When AlCu3(010) in P21/m, no. 11 (8.1 Å film) is calculated with DFT (r2SCAN), the vacuum work function is 4.41 eV. When a 2D sheet of GeSe is calculated with DFT (PBEsol), the EA is 3.45 eV.